With r²SCAN+rVV10, we obtain for the reaction Mo(NtBu)2(NMe2)2 → C12H29MoN4* + H* (by C-H scission; Mo(NtBu)2(NMe2)2 = bis(tert-butylimido)bis(dimethylamido)molybdenum) on W(110) (clean surface) (surface cell area 1.48 nm²) a C–H separation at the saddle point for the bond that breaks of 1.54 Å, a lower bound on the imaginary frequency of the transition state of 929 cm-1 and a ΔE_ZPE of the transition state with respect to the isolated reactants of -0.16 eV.

With r²SCAN+rVV10, we obtain for the reaction IMe → C5H7N2* + H* (by C-H scission; IMe = 1,3-dimethylimidazol-2-ylidene) on bare Ru(0001) (1.01 nm² cell) a C–H separation at the saddle point for the bond that breaks of 1.46 Å, a lower bound on the imaginary frequency of the transition state of 998 cm-1 and a ΔE_ZPE of the transition state with respect to the isolated reactants of -0.15 eV.

With r²SCAN+rVV10, we obtain for the reaction SiH2CH3* + H* → SiH2* + CH4(g) (elimination from an adsorbed fragment; the group's CH3 leaves with the other site's H) at two neighbouring atoms of a step's edge (Si-SiH2CH3 and Si-H) on otherwise H-covered Si(001)-2×1 with unrebonded SB steps (4.73 nm² cell) a d(C–H) at the TS (bond formed) of 1.26 Å, a transition-state interatomic distance of the Si–C bond broken in the reaction of 2.11 Å, a transition-state interatomic distance of the Si–H bond broken in the reaction of 2.15 Å and a lower bound on the imaginary frequency of the transition state of 625 cm-1.

With r²SCAN+rVV10, we obtain for the reaction Ru(chd)(CO)3 → C9H7O3Ru* + H* (by C-H scission; Ru(chd)(CO)3 = tricarbonyl(1,3-cyclohexadiene)ruthenium) on clean C54-TiSi2(001) (surface cell area 1.57 nm²) (remark: the slab has a lower form) a C–H separation at the saddle point for the bond that breaks of 1.74 Å and a lower bound on the imaginary frequency of the transition state of 336 cm-1.

Calculations on the reaction triazole → C2H2N3* + H* (by C-H scission; triazole = 1,2,4-triazole) on Cu(111) (clean surface) (surface cell area 0.88 nm²) with r²SCAN+rVV10 yield a C–H separation at the saddle point for the bond that breaks of 1.47 Å and a lower bound on the imaginary frequency of the transition state of 1068 cm-1.

Calculations on the reaction aniline → C6H6N* + H* (by C-H scission) on bare WC(0001), ending in W (surface cell area 0.88 nm²) with r²SCAN+rVV10 yield a C–H separation at the saddle point for the bond that breaks of 1.60 Å and a lower bound on the imaginary frequency of the transition state of 1200 cm-1.

Calculations on the reaction C2H5O* → C2H4O + H* at a full inhibitor layer of ethanol (bound by EtOH → C2H5O* + ½ H2; 4.2 per nm²) on Pt(111) (clean surface) (surface cell area 1.67 nm²) with r²SCAN+rVV10 (remark: other bonds change too) yield a C–H separation at the saddle point for the bond that breaks of 1.52 Å, a C–Pt separation at the saddle point for the bond that breaks of 3.04 Å, a lower bound on the imaginary frequency of the transition state of 352 cm-1 and a zero-point energy (ZPE) correction to the activation barrier of -0.18 eV.

With r²SCAN+rVV10, we obtain for the reaction CH3* + H* → CH4(g) (recombinative desorption) at two bonded surface atoms (Ge-CH3 and Ge-H) on otherwise H-saturated Si(110) (1.25 nm² supercell) a d(C–H) at the TS (bond formed) of 1.53 Å, a transition-state interatomic distance of the Ge–C bond broken in the reaction of 2.19 Å, a transition-state interatomic distance of the Ge–H bond broken in the reaction of 1.91 Å and a lower bound on the imaginary frequency of the transition state of 1268 cm-1.